Computed values

- ordered Cd0.5Hg0.5Te (P3m1), Tl replacing Hg, 1 in every 9 substituted: DFT (r2SCAN) (remark: doubtful) net spin moment of the cell 0.500 μB, largest spin moment on one atom 0.086 μB
- alpha-TeO2, Cr replacing Te, 1 in every 8 substituted: DFT (r2SCAN) (remark: doubtful: the cell isn't fully relaxed) net spin moment of the cell 2 μB, largest spin moment on one atom 1.581 μB
- strontium molybdenum nitride (SrMoN3) (P1), Ge replacing N (site 4 of 6), 1 in every 18 substituted: r2SCAN+D3(BJ)-ATM net spin moment of the cell 1 μB, largest spin moment on one atom 0.284 μB
- RbH4VO2F4 (C2/c), neutral F vacancy (site 2 of 2), 24-atom cell: LDA+U net spin moment of the cell 5 μB, largest spin moment on one atom 2.600 μB
- ordered FeS0.5Se0.5 (P4mm), Br replacing S, 1 in every 8 substituted: hybrid DFT (HSE06) net spin moment of the cell 63 μB, largest spin moment on one atom 3.526 μB
- CuAu-ordered CuInS2 (P-4m2), Co replacing In, 1 in every 8 substituted: DFT (r2SCAN) (remark: doubtful: the moment doesn't fit the electron count, so bands are partly filled on this k-mesh) net spin moment of the cell 2.889 μB, largest spin moment on one atom 2.316 μB
- ordered MoS0.5Te1.5 (P-6m2), neutral Mo-on-Te antisite defect (site 1 of 3), supercell size: 48 atoms: rVV10 (remark: doubtful: the moment doesn't fit the electron count, so bands are partly filled on this k-mesh) net spin moment of the cell 0.613 μB, largest spin moment on one atom 0.115 μB
- Ba2LaRuO6 (P-1), Sc substituting for Ba, 1 in 6: DFT (r2SCAN) (remark: not the ground state) net spin moment of the cell 8 μB, largest spin moment on one atom 1.706 μB
- NaCrSi2O6 (C2/c), neutral Na-on-Cr antisite defect, supercell size: 40 atoms: EV93 net spin moment of the cell 7.004 μB, largest spin moment on one atom 2.458 μB
- CdAl4P4Se (R3m), neutral P vacancy (site 3 of 4), 40-atom cell: r2SCAN+D3(BJ)-ATM (remark: doubtful: the moment doesn't fit the electron count, so bands are partly filled on this k-mesh) net spin moment of the cell 0.778 μB, largest spin moment on one atom 0.076 μB
- tetragonal SiS2 (I-42d), Li substituting for Si, 1 in 8: mTASK net spin moment of the cell 1 μB, largest spin moment on one atom 0.351 μB
- manganese chromium titanium selenide (MnCr2TiSe6) (R3), Sn replacing Cr (site 1 of 2), 1 in every 6 substituted: SCAN+rVV10 net spin moment of the cell 1 μB, largest spin moment on one atom 4.272 μB
- Mg2Cd2S3Te (R3m), neutral Cd vacancy (site 1 of 2), 32-atom cell: DFT (PBEsol) (remark: doubtful) net spin moment of the cell 0.205 μB, largest spin moment on one atom 0.047 μB
- lanthanum yttrium oxide (La4Y2O9) (P1), F replacing O (site 8 of 9), 1 in every 18 substituted: mTASK net spin moment of the cell 1 μB, largest spin moment on one atom 0.170 μB
- hexagonal BaTiO3 (P63/mmc), Ag replacing Ti (site 1 of 2), 1 in every 6 substituted: PBE0 net spin moment of the cell 1 μB, largest spin moment on one atom 0.349 μB
- chalcopyrite MgGeP2, Ni replacing Ge, 1 in every 8 substituted: BEEF-vdW net spin moment of the cell 1.997 μB, largest spin moment on one atom 0.722 μB
- two-layer pseudowollastonite (CaSiO3) (C2/c), Cr substituting for Si (site 2 of 2), 1 in 6: DFT (r2SCAN) net spin moment of the cell 2 μB
- RbVN2 (Fd-3m), neutral N vacancy, 32-atom cell: r2SCAN+D3(BJ) (remark: doubtful: the moment doesn't fit the electron count, so bands are partly filled on this k-mesh) net spin moment of the cell 0.871 μB, largest spin moment on one atom 0.127 μB
- ferroelectric LiTaO3 (R3c), Be substituting for Li, 1 in 8: TASK (remark: doubtful) net spin moment of the cell 0.313 μB, largest spin moment on one atom 0.104 μB
- magnesium palladium copper oxide (MgPdCuO4) (Imma), neutral vacancy on the Pd sublattice, supercell size: 28 atoms: DFT (PBEsol) (remark: doubtful: the moment doesn't fit the electron count, so bands are partly filled on this k-mesh) net spin moment of the cell 6.934 μB, largest spin moment on one atom 0.766 μB
- titanium tin telluride (Ti4SnTe8) (R-3m), neutral interstitial C, supercell size: 26 atoms: r2SCAN+D3(BJ) (remark: doubtful: the moment doesn't fit the electron count, so bands are partly filled on this k-mesh) net spin moment of the cell 0.667 μB, largest spin moment on one atom 0.474 μB
- monoclinic HfO2 (P21/c), Mg substituting for Hf, 25% Mg: DFT (r2SCAN) net spin moment of the cell 2 μB, largest spin moment on one atom 0.699 μB
- ordered Hf0.5Ti0.5O2 (Pnc2), Sc replacing Ti, 1 in every 4 substituted: DFT (PBEsol) net spin moment of the cell 0.951 μB, largest spin moment on one atom 0.112 μB
- NaAlPH (P63mc), neutral P vacancy, 72-atom cell: DFT (PBEsol) (remark: doubtful) net spin moment of the cell 0.500 μB, largest spin moment on one atom 0.013 μB
- 2H-CuAlO2 (P63/mmc), Pb replacing Al, 12.5% Pb-doped: DFT-LDA (remark: doubtful) net spin moment of the cell 0.054 μB, largest spin moment on one atom 0.012 μB
- lithium titanium oxide (Li4Ti5O12) (C2/c), Ga replacing Ti (site 1 of 3), 1 in every 10 substituted: PBEsol+SOC net spin moment of the cell 1.004 μB, largest spin moment on one atom 0.571 μB, largest orbital moment on one atom, in size 0.009 μB
- stannite Cu2CdGeSe4, Fe replacing Cu, 1 in every 8 substituted: r2SCAN+rVV10 net spin moment of the cell 3.074 μB, largest spin moment on one atom 2.954 μB
- CdSiP2 chalcopyrite, Fe replacing Cd, 1 in every 10 substituted: r2SCAN+rVV10 net spin moment of the cell 4 μB, largest spin moment on one atom 3.270 μB
- barium thallium niobium oxide (Ba2TlNbO6) (R-3), Rb replacing Ba, 1 in every 8 substituted: DFT (r2SCAN) (remark: doubtful) net spin moment of the cell 1 μB
- ordered GaP0.75As0.25 (P2221), Ge replacing As, 1 in every 4 substituted: HSE12 (remark: doubtful) net spin moment of the cell 0.499 μB, largest spin moment on one atom 0.102 μB
- zinc-blende BeSe (F-43m), C replacing Se, 1 in every 27 substituted: DFT (PBEsol) (remark: doubtful) net spin moment of the cell 0.271 μB, largest spin moment on one atom 0.052 μB
- K2MgH4Cr2O10 (P-1), Cl replacing O (site 2 of 5), 1 in every 20 substituted: DFT (r2SCAN) net spin moment of the cell 1 μB, largest spin moment on one atom 0.753 μB